Computed values

r2SCAN+rVV10 run on hydroxyl-terminated α-Al2O3(0001) (15.3 μ-OH/nm²), band of the Mo-F stretch of F bonded to Mo (mixed with the Al-O stretch of OH bonded to two Al; the lower in wavenumber of 2 such; one mode per cell) at the reacting site before the step O-H* + O-MoF5* → (O)2MoF4* + HF (earlier: MoF6 binds at O-H and loses F as HF), supercell cross-section 1.4 nm² (remark: such values missed their lab check in r2SCAN+rVV10; less sure, as it couples to atoms that were held) finished: harmonic frequency ω = 577 cm-1
r2SCAN+rVV10 run on α-cristobalite SiO2(101) with a single-silanol density of 4.9 nm⁻², loss peak (mostly the antisymmetric C-H stretch of CH3 bonded to Si) in the infrared difference spectrum (after less before, reacting groups only, field normal to the surface, 20 cm-1 line width) of the step O-SiMe3* + Si2Cl6 → O-Si(SiCl3)Cl2* + SiMe3Cl (earlier: SiMe3(NMe2) binds at O-H and loses NMe2 as HNMe2; SiCl3 = trichlorosilyl), supercell cross-section 1.6 nm² (remark: such values missed their lab check in r2SCAN+rVV10; the product may have lower forms) finished: harmonic frequency ω = 3097 cm-1
PBEsol run on bare Ru(0001), band of the symmetric Ru-O stretch of O bonded to three Ru (the lower in wavenumber of 2 such; one mode per cell) at the reacting site after the step RuO4 → RuO3* + O*, 1.0 nm² cell (remark: such values missed their lab check in r2SCAN+rVV10; the product may have lower forms) finished: harmonic frequency ω = 521 cm-1
RPBE at r2SCAN's lattice run on wurtzite zinc oxide [P63mc], Li–Na complex (Li_i–Na_Zn), charge 0, Cs symmetry, local vibrational mode: the 2nd highest of 2 (remark: its lab check passed, but had no case like this; the structure may be metastable in r2SCAN; may lie within the host's longitudinal optical band) finished: harmonic frequency ω = 598 cm-1
PBEsol run on aminated monoclinic-phase HfO2(001) surface with 3.8 nm⁻² bridging NH2 plus 3.8 nm⁻² bridging OH, band of the rock of CH3 bonded to Si (mixed with the antisymmetric Si-C stretch of CH3 bonded to Si; the 2nd highest in wavenumber of 3 such; 2 modes per cell) at the reacting site after the step N-H* + SiMe3(NMe2) → N-SiMe3* + HNMe2, supercell cross-section 1.1 nm² (remark: such values missed their lab check in r2SCAN+rVV10; the product may have lower forms) finished: harmonic freq. (intensity-weighted avg.) = 724 cm-1
PBEsol at r2SCAN's lattice run on zinc blende aluminum arsenide [F-43m], H–O complex (H_i–O_As), charge +2, Cs symmetry, local vibrational mode: the highest of 7, mainly a stretch of O-H finished: harmonic mode frequency ω (64-site supercell, Brillouin zone sampled at one point) = 3320 cm-1
PBEsol at r2SCAN's lattice run on ordered Hf0.5Zr0.5O2 [Pc], Sr–C complex (SrHf–CO), polar orthorhombic phase, Hf and Zr in alternate (001) planes, charge -2, at a 4-fold site of O, C1 symmetry, local vibrational mode: the only one, an asymmetric Zr-C-Hf stretch (remark: its lab check passed, but had no case like this) finished: harmonic frequency ω = 855 cm-1
PBEsol run on bare Cu(110), band of the antisymmetric Si-C stretch of CH3 bonded to Si (mixed with the rock of CH3 bonded to Si; one mode per cell) at the reacting site after the step SiMe3(NMe2) → SiMe3* + NMe2*, 1.1 nm² cell (remark: such values missed their lab check in r2SCAN+rVV10; the product may have lower forms) finished: harmonic frequency ω = 647 cm-1
r2SCAN run on zinc-blende CdTe [F-43m], In on Cd's site next to P on Te's site, charge 0, C3v symmetry, local vibrational mode: the highest of 2, mainly a stretch of In-P finished: harmonic frequency ω = 311 cm-1, harmonic mode frequency ω (64-site supercell, Brillouin zone sampled at one point) = 314 cm-1
r2SCAN run on tetragonal strontium titanate [I4/mcm], H–Mg complex (H_i–Mg_Ti), charge -1, Cs symmetry, local vibrational mode: the highest of 3, mainly a stretch of O-H (remark: the perfect host has unstable modes in r2SCAN; rough, as the stretch pulls hard on its neighbours) finished: harmonic frequency ω = 3485 cm-1, harmonic frequency with the defect's H replaced by D = 2538 cm-1, harmonic LVM frequency with one ¹⁶O located 0.97 Å from the defect H replaced by ¹⁸O = 3473 cm-1
PBEsol run on clean Si(001)-2×1, band of the Si-N stretch of NH2 bonded to Si (one mode per cell) at the reacting site after the step NH3(g) → NH2* + H* (at the two atoms of one dimer (bare Si and bare Si)), 2.4 nm² cell (remark: the product may have lower forms) finished: harmonic frequency ω = 824 cm-1
RPBE at r2SCAN's lattice run on zinc blende gallium arsenide, Zn–N complex (ZnGa–NAs), charge -1, C3v symmetry, local vibrational mode: the 2nd highest of 2 finished: harmonic mode frequency ω (64-site supercell, Brillouin zone sampled at one point) = 434 cm-1